First-principles data

## CaMnN2 in Pnma, #62
r2SCAN meta-GGA results
magnitude of the Mn quadrupole coupling constant: 29.7 MHz
highest pure quadrupole resonance frequency of manganese: 8.07 MHz

## SrMgSn(PO4)2 in P-1, #2
r2SCAN meta-GGA results
magnitude of the Mg quadrupole coupling constant: 10.5 MHz
highest pure quadrupole resonance frequency of magnesium: 2.95 MHz
Vzz(Sn): -25.1 ×10²¹ V/m²
EFG asymmetry parameter η at the Sn site: 0.18

## Pd7BiSb2 in I4/mmm
r2SCAN meta-GGA results
magnitude of the Sb quadrupole coupling constant: 67.8 MHz
highest pure quadrupole resonance frequency of antimony: 20.3 MHz

## SrIrCu in Imma, #74
r2SCAN meta-GGA results
magnitude of the Cu quadrupole coupling constant: 36.5 MHz
highest pure quadrupole resonance frequency of copper: 18.3 MHz

## CsBi2CuS4 in Cmc21
r²SCAN+rVV10 results
magnitude of the Cu quadrupole coupling constant: 35.1 MHz
highest pure quadrupole resonance frequency of copper: 19.0 MHz

## RbKNbF6 in P-31c
r2SCAN meta-GGA results
magnitude of the K quadrupole coupling constant: 3.27 MHz
highest pure quadrupole resonance frequency of potassium: 1.63 MHz
Vzz(Nb): -9.77 ×10²¹ V/m²
EFG asymmetry parameter η at the Nb site: 0.00
magnitude of the Nb quadrupole coupling constant: 75.6 MHz
highest pure quadrupole resonance frequency of niobium: 12.6 MHz

## Rb2K3NaBr6 in C2/m, #12
r²SCAN+rVV10 results
magnitude of the Na quadrupole coupling constant: 0.368 MHz
highest pure quadrupole resonance frequency of sodium: 0.190 MHz

## Sr8Ca2Mg in C2/m, #12
r2SCAN meta-GGA results
magnitude of the Mg quadrupole coupling constant: 2.04 MHz
highest pure quadrupole resonance frequency of magnesium: 0.578 MHz

## Ta3AsSe3 in P6_3/m, #176
r2SCAN meta-GGA results
magnitude of the As quadrupole coupling constant: 3.42 MHz
highest pure quadrupole resonance frequency of arsenic: 1.71 MHz
Vzz(Se): 3.66 ×10²¹ V/m²
EFG asymmetry parameter η at the Se site: 0.04

## MgAs2O6 in P6_3/mcm, #193
r2SCAN meta-GGA results
magnitude of the As quadrupole coupling constant: 13.8 MHz
highest pure quadrupole resonance frequency of arsenic: 6.91 MHz
Vzz(O): -12.6 ×10²¹ V/m²
EFG asymmetry parameter η at the O site: 0.58
magnitude of the O quadrupole coupling constant: 7.81 MHz
highest pure quadrupole resonance frequency of oxygen: 2.21 MHz

## La2MgRh2 in Immm
r2SCAN meta-GGA results
magnitude of the Mg quadrupole coupling constant: 13.9 MHz
highest pure quadrupole resonance frequency of magnesium: 3.99 MHz
Vzz(Rh): -9.42 ×10²¹ V/m²
EFG asymmetry parameter η at the Rh site: 0.97

## K2CuVS4 in Fddd, #70
r²SCAN+rVV10 results
magnitude of the Cu quadrupole coupling constant: 8.65 MHz
highest pure quadrupole resonance frequency of copper: 4.49 MHz
Vzz(V): 1.28 ×10²¹ V/m²
EFG asymmetry parameter η at the V site: 0.69
magnitude of the V quadrupole coupling constant: 1.61 MHz
highest pure quadrupole resonance frequency of vanadium: 0.328 MHz

## Rb2KCrH6 in Fm-3m, #225
r2SCAN meta-GGA results
magnitude of the K quadrupole coupling constant: 0.013 MHz
highest pure quadrupole resonance frequency of potassium: 0.007 MHz
Vzz(Cr): 0.00 ×10²¹ V/m²
Vzz(H): 0.73 ×10²¹ V/m²
EFG asymmetry parameter η at the H site: 0.00
magnitude of the H quadrupole coupling constant: 0.051 MHz

## MoCrC in P2_1/c, #14
r2SCAN meta-GGA results
magnitude of the Cr quadrupole coupling constant: 9.76 MHz
highest pure quadrupole resonance frequency of chromium: 5.41 MHz
Vzz(C): -0.50 ×10²¹ V/m²
EFG asymmetry parameter η at the C site: 0.80

## Li2Mn3CrO8 in C2/m
r²SCAN+U results
magnitude of the Cr quadrupole coupling constant: 6.29 MHz
highest pure quadrupole resonance frequency of chromium: 3.56 MHz

## CaZrAu2Ga2 in P-6m2
r2SCAN meta-GGA results
magnitude of the Zr quadrupole coupling constant: 8.95 MHz
highest pure quadrupole resonance frequency of zirconium: 2.69 MHz
Vzz(Ga): 8.05 ×10²¹ V/m²
EFG asymmetry parameter η at the Ga site: 0.00
magnitude of the Ga quadrupole coupling constant: 33.3 MHz
highest pure quadrupole resonance frequency of gallium: 16.6 MHz